Task: estimate the r2SCAN result for Ag10In6P7 (P-4m2).
Answer: density 6.52 g/cm³, energy above competing phases 69 meV/atom, cohesive energy 3.04 eV/atom and states at Fermi level 0.19 per eV per atom

Q: What does Boltzmann equation in r2SCAN give for LiBO2 (P21/c)?
A: The share of the lattice thermal conductivity that is tunnelling between modes at 300 K by the Boltzmann equation in r2SCAN is 6.00 %, the ratio of the best direction's lattice thermal conductivity to the worst's at 300 K by the Boltzmann equation in r2SCAN is 3.03, the lattice thermal conductivity in its worst direction at 300 K by the Boltzmann equation in r2SCAN is 4.70 W/(m K), the mean width of the phonons, as a share of their frequency, at 300 K by the Boltzmann equation in r2SCAN is 2.50 % and the mean lattice thermal conductivity in r2SCAN at 300 K is 9.7 W/(m K).

Task: estimate the r2SCAN+rVV10 result for the tetragonal Nb3TiAg8Sr3O13 (001) surface (P4/nmm, tetragonal).
Answer: surface energy 0.70 J/m2

Q: What does r2SCAN give for monoclinic Mo4Y2O15 (P21/c, monoclinic)?
A: The lattice thermal conductivity along a at 300 K by the Boltzmann equation in r2SCAN is 1.13 W/(m K), the lattice thermal conductivity along b at 300 K by the Boltzmann equation in r2SCAN is 1.33 W/(m K), the lattice thermal conductivity along c at 300 K by the Boltzmann equation in r2SCAN is 0.97 W/(m K), the free path beyond which half of the heat is carried at 300 K by the Boltzmann equation in r2SCAN is 14.8 nm, the mean lattice thermal conductivity with one isotope of each element at 300 K by the Boltzmann equation in r2SCAN is 1.13 W/(m K) and the share of the heat-carrying phonons' scattering that is by four-phonon collisions at 300 K by the Boltzmann equation in r2SCAN is 32.6 %.

Q: What does r2SCAN+rVV10 give for Cu3VSe4 (P-43m)?
A: The energy of formation is -0.55 eV/atom.

Task: estimate the r2SCAN result for monoclinic VSn5O3 (P21, monoclinic).
Answer: bulk modulus 48 GPa

Task: estimate the r2SCAN+rVV10 result for orthorhombic Cd2HgTe3 (Cmc21, orthorhombic).
Answer: shear modulus 13 GPa and Young's modulus 35 GPa

Q: What does r2SCAN give for TiCuIn (F-43m)?
A: The net moment is 0.00 μB/atom.